DFT results

When a neutral Ni-on-As antisite (5-fold site) in Y2Ni4CuAs3 [P-4m2] (30-atom cell, from the pure elements) is calculated with SevenNet-0 (machine-learned potential), the formation energy is 2.36 eV. We ran HSE06 on Cd2SnSi2O8 [C2/m] and found that its calculated widest gap near the Fermi level is 2.760 eV and its calculated gap between filled and empty levels is 2.760 eV. We ran r2SCAN on TiVS2 [P-31m, #162] (remark: doubtful) and found that its energy of mixing from TiS and VS in the P63/mmc structure is 8.900 meV/atom. We ran HSE06 on V_Sb× (site 2 of 3) in La4Ni3Sb8 [Fmm2, #42] (30-atom supercell) and found that its density of states within about 0.4 eV of the Fermi level is 0.369 states/eV per atom. When Re_Zr (3-fold site) in hexagonal ZrO [P-62m, #189] (1 in every 18 substituted) is calculated with PBEsol, the substitution energy is 5.67 eV. We ran PBEsol on NbRhCuIn (110) [F-43m, #216] (6.7 Å thick) and found that its surface energy is 1.84 J/m2. We ran r2SCAN on La3Fe5O12 [Ia-3d, #230] and found that its largest spin moment on one atom is 4.146 μB. We ran PBEsol+DMFT on the (10-11) surface of Fe3Ge2 [R-3m] (4.2 Å film) and found that its largest lasting moment of a d shell in the paramagnet is 2.155 μB and its largest instantaneous moment of a d shell is 2.513 μB. We ran r2SCAN on MgB2C2 (001) [Pnnm, #58] (9.7 Å thick) and found that its electron affinity is 3.55 eV. When AlBN2 (010) [Pc, #7] (5.6 Å thick) is calculated with HSE06, the ionization energy is 5.68 eV. When the (110) surface of Hf5MoRu4 [P4/mmm] (4.5 Å film) is calculated with r²SCAN+D3(BJ)-ATM, the density of states within about 0.2 eV of the Fermi level is 0.684 states/eV per atom. We ran r2SCAN on Ag_Al in double perovskite Sr2AlTaO6 [Fm-3m, #225] (1 in every 4 substituted) and found that its substitution energy is 10.26 eV. When V8Al (110) [I4/mmm, #139] (12.6 Å thick) is calculated with r2SCAN, the surface energy is 2.94 J/m2. When AuAg2 (100) [Immm, #71] (5.7 Å thick) is calculated with r2SCAN, the mean distance to the nearest neighbour is 2.806 Å, the distance between the film's outermost nuclei is 4.171 Å and the shortest distance between two atoms is 2.804 Å. We ran r²SCAN+SOC on a neutral Ag vacancy (site 1 of 3) in Ba6Ag5Ga [C2/m] (24-atom cell, from the pure elements) (remark: doubtful: it includes the strain energy of another functional's geometry) and found that its formation energy is 0.43 eV. When SrRh2As2 (001) [P2_1/c, #14] (12.6 Å thick) is calculated with r2SCAN, the density of states within about 0.2 eV of the Fermi level is 0.307 states/eV per atom. When a neutral Ag vacancy (site 2 of 2) in Ag2HgI4 [I-4] (35-atom cell, from the pure elements) is calculated with HSE06 (remark: doubtful: it includes the strain energy of another functional's geometry), the formation energy is 1.67 eV. We ran AM05 on Si_Ga in UPtGa [P-62m, #189] (with 16.7% silicon) and found that its density of states within about 0.4 eV of the Fermi level is 1.861 states/eV per atom, its spin polarisation near the Fermi level is 67.58 %, its net spin moment of the cell is 12.45 μB and its largest spin moment on one atom is 1.958 μB. When CaMnOS (100) [Cmc2_1, #36] (3.7 Å thick) is calculated with r2SCAN (remark: not the ground state), the largest spin moment on one atom is 3.968 μB. We ran PBEsol+DMFT on Rh_In× in Zr2Rh2In [P4/mbm, #127] (30-atom supercell) and found that its largest lasting moment of a d shell in the paramagnet is 0.080 μB and its largest instantaneous moment of a d shell is 1.240 μB. When a (100) film of TiPd (slab thickness of about 11 Å) is calculated with HSE06, the density of states within about 0.2 eV of the Fermi level is 0.767 states/eV per atom. We ran rMS-RPBEl on MnFe2CoPt2 [P4mm, #99] and found that its density of states within about 0.2 eV of the Fermi level is 0.883 states/eV per atom, its spin polarisation near the Fermi level is 35.90 % and its largest spin moment on one atom is 3.004 μB. When Au3In2Bi (010) [Cmcm, #63] (3.8 Å thick) is calculated with PBEsol, the work function is 4.00 eV. We ran r²SCAN+SOC on Mg3IrCu (001) [Cmcm, #63] (8.9 Å thick) and found that its density of states within about 0.2 eV of the Fermi level is 0.435 states/eV per atom.